{"compound": "gas-phase reaction TaCl4(NHEt) → TaCl4(NH2) + C2H4", "method": "ωB97M-V//PBE0-D3(BJ)", "remark": "not checked against measurements", "enthalpy of activation, ΔH‡, at T = 298 K for one step [kJ mol⁻¹]": 273.4, "ΔG‡ (298 K, 1 bar), one step [kJ mol⁻¹]": 271, "ΔG‡ (500 K, 1 bar), one step [kJ mol⁻¹]": 268, "ΔG‡ (700 K, 1 bar), one step [kJ mol⁻¹]": 265}
{"compound": "amorphous Ga-Zn oxide (Ga:Zn = 1:5)", "system": "O atom (bonded to 2 Ga and 1 Zn; 2.86 Å from the defect) at interstitial H (charge -1; as a hydroxyl; nearest metals Zn at 2.2 Å, Ga at 2.3 Å, Zn at 2.5 Å, Zn at 2.6 Å and Zn at 2.7 Å)", "method": "LAK on r²SCAN geometries", "remark": "such values missed their lab check; a learned potential made the glass; metals trap two of the electrons, and in HSE06 such forms are almost never as stable as charge +1; includes a lasting rearrangement of the glass", "C_Q(¹⁷O) [MHz]": 4.43}